Ba2B4Se13 (P2_1/c, no. 14) | DFT (r2SCAN) | enthalpy of formation: -0.67 eV/atom